Calculated properties

With DFT-r2SCAN, we obtain for Ba2Rh5Sn4 (Fmmm) a mean net atomic charge of Ba from Bader analysis of 1.30 e, a mean net atomic charge of Rh from Bader analysis of -0.78 e and a mean net atomic charge of Sn from Bader analysis of 0.32 e.